With PBEsol, we obtain for Nb4CN3 in Fmm2 a bulk modulus of 324 GPa.
Calculations on B₂NP in No. 122 with vdW-DF-cx yield a conduction-band effective mass of 0.34 m_e.
Calculations on FeN2 in Pnnm (on the lattice of RuN2) with SevenNet-l3i5 (machine-learned potential) yield a lowest optical phonon frequency at Γ (imaginary shown as negative) of -52.36 cm-1.
With PBEsol, we obtain for BaSrCd4Ag2Zn2 in Amm2 an average DOS within approximately ±0.4 eV of the Fermi level of 0.553 states/eV per atom, a Hill shear modulus of 15.01 GPa, a Young's modulus (Voigt–Reuss–Hill average) of 40.96 GPa, a max. Γ phonon freq. (computed cell) of 180.8 cm-1, a ΔH_mix relative to BaCd₂AgZn (I4mm) and SrCd₂AgZn (I4mm) of 1.165 meV/atom and a polycrystalline Poisson's ratio ν (Hill average) of 0.364.
With r2SCANh, we obtain for PdNiF₆ (palladium nickel fluoride) in No. 148 (shear strain of +0.75% between the [0001] and [112̄0] directions) a maximum local spin moment of 1.781 μ_B.
Calculations on TaW₅ intermetallic in No. 65 (-3.6% [001] uniaxial strain, lateral dimensions fixed) with r²SCAN yield an average DOS within approximately ±0.2 eV of the Fermi level of 0.332 states/eV per atom, a strain energy per atom of 34.09 meV/atom and a σ_uniaxial (tensile > 0) of -19.63 GPa.
Calculations on CsSrCO₃F in No. 187 with SevenNet-l3i5 (machine-learned potential) yield a bulk modulus of 43 GPa.
Calculations on KSmSe₂ (potassium samarium selenide) in No. 166 with HSE06 yield an average DOS within approximately ±0.2 eV of the Fermi level of 0.740 states/eV per atom, a spin polarization ratio near the Fermi energy of 98.76 % and a maximum local spin moment of 5.400 μ_B.
Calculations on Hf₂Zr₄TiVN₄ in No. 44 with PBEsol yield a formation enthalpy of -1.3 eV atom⁻¹.
Calculations on Lu₂PbCl₂ (lutetium lead chloride) in No. 166 with r2SCAN+rVV10 yield an average DOS within approximately ±0.2 eV of the Fermi level of 0.134 states/eV per atom.
With PBEsol+SOC, we obtain for TiNi2Sn in Fm-3m an average DOS within approximately ±0.2 eV of the Fermi level of 0.660 states/eV per atom.
Calculations on A15 V₃Al with r2SCAN+SOC yield a computed band gap of 0.0 eV. In the lab, V3Al (Pm-3n) shows a band gap of 0 eV (A15, a metal, no gap).